DFT results

Task: estimate the LAK on r²SCAN geometries result for an O atom (bonded to 1 In and 2 Ga; 3.56 Å from the defect) at an O vacancy holding one H (charge -1; as H on metal; the missing O was bonded to 1 In, 1 Ga and 2 Zn; nearest metals Zn at 1.6 Å, Zn at 1.9 Å, Ga at 2.2 Å, In at 2.6 Å and Ga at 3.0 Å) in melt-quenched amorphous InGaZnO$_4$ (quench rate 3 K/ps) (remark: such values missed their lab check; a learned potential made the glass; metals trap two of the electrons, and in HSE06 such forms are almost never as stable as charge +1; the sign means little, as η is near 1).
Answer: quadrupole coupling C_Q of ¹⁷O -2.33 MHz